Computed values

Task: estimate the DFT (PBEsol) result for the band of the symmetric Si-O stretch of O bonded to two Si (mixed with the rock of CH3 bonded to Si; motion of the slab's own bonds; 2 modes per cell) at the reacting site after the step O-H* + O-SiMe2(NMe2)* → (O)2SiMe2* + HNMe2 (earlier: SiMe2(NMe2)2 binds at O-H and loses NMe2 as HNMe2) on amorphous SiO2 surface carrying 4.1 × 10¹⁴ OH/cm² (1.5 nm² cell) (remark: such values missed their lab check in r2SCAN+rVV10; one small patch, and a learned potential made the glass; the product may have lower forms; less sure, as it couples to atoms that were held).
Answer: harmonic wavenumber (intensity-weighted mean) 728 cm-1